Calculations on the gas-phase reaction ReI5 → ReI4 + I with PBE0-D3(BJ) yield a reactant Re-I distance to the leaving group of 2.653 Å, a cumulative Wiberg-Mayer bond order of the leaving ligand to the remaining fragment of 0.85, a relaxed bond force constant k_relaxed for the bond that dissociates of 130 N/m, a Bader charge of the leaving ligand in the reactant of -0.29 e and a De to unrelaxed fragments of 239 kJ/mol.